r2SCAN run on Ge₃Se₂Te [P3m1, No. 156], P-for-Se substitution (site 2 of 2), substitution level 1/8 (remark: doubtful: it includes the strain energy of another functional's geometry) finished: substitution energy = 0.93 eV
OFR2 run on 1T-PtS₂ [P-3m1, No. 164], Nb-for-Pt substitution, substitution level 1/9 (remark: doubtful: it includes the strain energy of another functional's geometry) finished: substitution energy = -0.87 eV